| Compound | Symmetry | Case | Method | Remark | Result | observed |
|---|---|---|---|---|---|---|
| (0001) rhombohedral elemental antimony surface | R-3m | 14.7 Å film | PBEsol | - | work function Φ 4.25 eV | Sb (rhombohedral, R-3m): work function 4.6 eV |
| (11-20) WMoC2 surface | P-6m2 | 8.7 Å film | r2SCAN | - | work function Φ 4.50 eV | - |
| Al3NP2 | P3m1 | - | HSE06 | - | computed bandgap energy 0.84 eV | - |
| (010) Zr4CN surface | Cmmm | 11.5 Å film | PBE | - | computed bandgap energy 0.00 eV | - |
| Ba2SrZrTi2O9 | P-3m1 | - | MACE-MPA-0+D3(BJ) (machine-learned potential) | - | isotropic shear modulus μ (Hill approximation) 99.86 GPa; VRH Young's modulus 249.9 GPa; C11 303.9 GPa; C12 100.6 GPa; C13 99.53 GPa; C33 299.9 GPa | - |
| (11-20) Si3C surface | R3m | 9.9 Å film | WC | - | work function Φ 4.64 eV | - |
| Ta3V3B4 | P2/m | neutral V vacancy (6-fold site), 30-atom cell, from the pure elements | PBEsol | - | formation enthalpy 5.23 eV | - |
| TaMoS4 | Pm | two-dimensional crystal, 1 layer | LDA | - | density of electronic states g(E) within roughly 0.2 eV on either side of the Fermi level 0.457 states/eV per atom | - |
| ScGeSbTe4 | R3m | mercury atom occupying an antimony lattice site, 1 in 4 | MACE-MPA-0 (machine-learned potential) | doubtful: it includes the strain energy of another functional's geometry | substitutional energy -0.16 eV | - |
| SnSiGe2O8 | P-1 | - | rigid-ion Morse (force field) | - | volume per atom 9.7 Å³ per atom | - |
| Mo3Al5 | Pmmm | niobium atom occupying a molybdenum lattice site (next to 8 Al and 4 Mo), 16.7% Nb | PBEsol | - | density of electronic states g(E) within roughly 0.4 eV on either side of the Fermi level 0.625 states/eV per atom | - |
| (11-20) CoFe surface | P-6m2 | 6.1 Å film | LDA | doubtful | density of electronic states g(E) within roughly 0.2 eV on either side of the Fermi level 2.580 states/eV per atom | - |
| GeSi3 | Pm | phosphorus atom occupying a germanium lattice site (site 1 of 3), 1 in 6 | PBEsol | - | lattice constant a 6.722 Å; lattice parameter b 3.882 Å; cell length c 9.406 Å; average distance from the impurity site to the 4 nearest atoms 2.356 Å; relative variation of the volume per atom -1.490 % | - |
| C14 Laves phase TiFe2 | - | vanadium atom occupying a titanium lattice site, 25% V | r2SCAN | doubtful | density of electronic states g(E) within roughly 0.4 eV on either side of the Fermi level 0.859 states/eV per atom; near-EF spin polarization -19.79 %; net magnetic moment of the simulation cell (spin only) 10.73 μ_B; largest on-site spin moment 1.999 μ_B | - |
| (110) TiVSi4 surface | F222 | 4.1 Å film | PBE | - | average nearest-neighbour interatomic distance 2.497 Å; slab thickness between the outermost nuclei 2.350 Å; shortest nearest-neighbor distance 2.445 Å | - |
| CsKBrI | Pmm2 | neutral vacant potassium site, under +1% of biaxial strain in the (100) plane (on the ordered crystal's own axes), 32-atom cell | PBEsol | doubtful | net magnetic moment of the simulation cell (spin only) 0.900 μ_B | - |
| Sn4Ge3Si3 | Imm2 | - | PBE | - | density of electronic states g(E) within roughly 0.4 eV on either side of the Fermi level 0.105 states/eV per atom | - |
| Mn3CuN | R-3m | - | PBE | not the ground state | computed bandgap energy 0.00 eV | - |
| iron monoboride (FeB) | Pnma | (001) face, 5.9 Å film | PBEsol | - | density of electronic states g(E) within roughly 0.2 eV on either side of the Fermi level 0.606 states/eV per atom; near-EF spin polarization -51.17 %; largest on-site spin moment 1.905 μ_B | - |
| MgGeN2 | P3m1 | (11-20) surface, 9.7 Å film | r2SCAN+D3(BJ) | - | electron affinity 3.75 eV | - |
| orthorhombic perovskite scandium orthoaluminate | - | hafnium atom occupying a scandium lattice site, 1 in 8 | TPSS | doubtful | net magnetic moment of the simulation cell (spin only) 0.034 μ_B; largest on-site spin moment 0.133 μ_B | - |
| (100) Fe2SeTe surface | Pmmn | 7.8 Å film | vdW-DF-cx | - | work function Φ 4.40 eV | - |
| layered hexagonal AlN | P63/mmc | (10-10) surface, 14.3 Å film | PBE | - | computed bandgap energy 1.89 eV | bulk AlN (wurtzite, P63mc): band gap 6.3 eV (298 K) |
| RbTi2CP | P4mm | - | PET-OMat-S (machine-learned potential) | - | volume per atom 23.7 Å³ per atom | - |
| PbSn2SSe2 | P3m1 | antimony atom occupying a lead lattice site, 1 in 4 | PBEsol | - | substitutional energy 1.25 eV | - |
| B-ditantalum pentoxide | - | nitrogen atom occupying an oxygen lattice site (site 1 of 3), 5% N | PBEsol | - | net magnetic moment of the simulation cell (spin only) 1 μ_B; largest on-site spin moment 0.458 μ_B | - |
| (311) fluorite-type strontium difluoride surface | - | 10.6 Å film | PW91 | doubtful: it includes the strain energy of another functional's geometry | E_surf 0.81 J/m² | SrF2 (fluorite, Fm-3m): surface energy 0.42 J/m² (controlled cleavage) |
| (10-10) C14 Laves phase YRe2 surface | - | 4.7 Å film | r2SCAN | - | work function Φ 3.09 eV | - |
| NbTi3Si2Ge2 | Pmmm | antimony atom occupying a silicon lattice site, 25% Sb | PBEsol | - | lattice constant a 3.634 Å; lattice parameter b 4.627 Å; cell length c 7.539 Å; average distance from the impurity site to the 12 nearest atoms 2.895 Å; relative variation of the volume per atom 4.341 % | - |
| HfTiVN3 | Imm2 | - | PET-OMat-S (machine-learned potential) | - | formation energy -1.52 eV atom⁻¹ | - |
| Cd2HgZn2S5 | R3m | neutral vacant cadmium site (site 2 of 2), 30-atom cell | r2SCAN | doubtful: the moment doesn't fit the electron count, so bands are partly filled on this k-mesh | net magnetic moment of the simulation cell (spin only) 1 μ_B; largest on-site spin moment 0.203 μ_B | - |
| (101) C16 Zr2Ni surface | - | 8.2 Å film | PW91 | doubtful: it includes the strain energy of another functional's geometry | E_surf 1.92 J/m² | - |